Simulation summary

Task: estimate the harmonic transition-state theory on optB88-vdW//rev-vdW-DF2 result for the reaction Ru(C6H6)(chd)* → Ru(chd)* + C6H6* on Al-terminated RuAl(100) precovered with 22.3 Ru per nm² (1.61 nm² cell, chd: 1,3-cyclohexadiene) (remark: the same calculation in rev-vdW-DF2 missed its lab check on clean surfaces' barriers; the saddle has no imaginary mode on a rigid slab; the program warned about an electronic state; the search may have missed a lower arrangement of the layer; an earlier saddle may be higher; may be too fast, as any rise to the separated fragments isn't counted).
Answer: log10 of the reaction probability per collision from the gas (300 °C) 0.0